Calculated properties

| Formula | Symmetry | System | Method | Remark | Result |
|---|---|---|---|---|---|
| InAu5Ca4 | P4/mmm | neutral gold-on-calcium antisite defect (14-fold site), 40-atom cell, from the pure elements | PBEsol | - | defect formation enthalpy ΔHf 1.5 eV |
| AgScF4 | P2_1/c | (010) surface, 5.2 Å film | PBEsol | - | specific surface energy 0.2 J m⁻² |
| ScInO3 | R-3 | Cl substituting for O, 16.7% Cl | r²SCAN | - | cell length a 5.662 Å; unit-cell parameter c 17.29 Å; average nearest-neighbor distance at the 4-coordinate dopant site 2.868 Å; relative change in volume per atom 19.86 % |
| GaIn6ScN8 | C2/m | neutral gallium-on-indium antisite defect (site 2 of 3), 32-atom cell | r²SCAN | - | mean outward displacement of first-shell atoms from the defect site -0.068 Å |
| Ge2Si5 | C2/m | - | LDA | - | calculated minimum vertical band gap 0.570 eV |
| La3IrSn3Ge2 | P-62m | (10-10) surface, 6.6 Å film | mBEEF | - | work function φ 2.7 eV |
| Zr2Si | I4/mcm | Mn substituting for Zr, 1 in 16 | PBEsol | - | density of states N(E) averaged over approximately EF ± 0.4 eV 0.623 states/eV per atom; spin polarisation near the Fermi level 7.64 %; total spin magnetic moment of the cell 1.508 μ_B; maximum spin magnetic moment on a single atom 2.623 μ_B |
| MoBa3O6 | C2/m | (010) surface, 9.1 Å film | HISS | doubtful: the cells may differ in a second way, such as a distortion that only some of them made, so their differences needn't come from the stated change | conduction band minimum below the vacuum level 2.6 eV |